DFT results

Crystal & Symmetry & Functional & Remark & Result \\
\hline
vanadium diboride & R-3m & PBEsol & without LO-TO splitting & highest optical phonon frequency at Γ 1007 cm⁻¹ \\
OSc$_{4}$ & Pm-3m & PBEsol & - & density ρ 3.600 g/cc; average distance from each atom to its closest neighbor 2.429 Å; a 4.487 Å; mean radius of the first coordination shell around the scandium site 2.863 Å \\